Simulation summary

According to a mean-field microkinetic model on r2SCAN+rVV10//rev-vdW-DF2 (worse than guessing on published processes), thermal ALD of MoSi2 on Mo/Si-terminated tetragonal MoSi2(110) from MoO2Br2, then SiH2I2 (doses: 10 Pa for 2 s then 100 Pa for 10 s, with 5 s purges) (remark: this model missed its lab check; some by-products' volatility is assumed; no growth of MoSi2, with solid SiO2 favoured; that may be false, as this functional puts deposition too far uphill) has a net Mo growth per cycle (400 °C) of 0.00 atoms/nm² and a net Si growth per cycle (400 °C) of 0.00 atoms/nm².

At the level of a mean-field microkinetic model on r2SCAN+rVV10//rev-vdW-DF2 (worse than guessing on published processes), Mo5Si3-on-Mo5Si3(110) thermal ALD (Si-terminated starting surface, MoI4 pulse, then SiCl4 pulse, then H2 pulse) (doses: 10 Pa for 2 s then 100 Pa for 10 s then 100 Pa for 10 s, with 5 s purges) (remark: this model missed its lab check; growth from the precursor alone may be false; no growth of Mo5Si3; that may be false, as this functional puts deposition too far uphill) shows a net Mo growth per cycle (400 °C) of 0.011 atoms/nm² and a net Si growth per cycle (400 °C) of 0.061 atoms/nm².

At the level of a mean-field microkinetic model on RPBE//rev-vdW-DF2 (worse than guessing on published processes), two-step (AB) thermal ALD of Mo on single-crystal Mo(110), A = Mo(CO)6, B = H2O (doses: 10 Pa for 2 s then 100 Pa for 10 s, with 5 s purges) (remark: this model missed its lab check; the model has no sink for the precursor's carbon, so any that stays limits growth; saturation is unsure, as dense layers rebuild the surface; unlimited, CVD-like growth from an endless supply of gas, with solid C favoured) shows a net Mo growth per cycle (300 °C) of 71000 atoms/nm².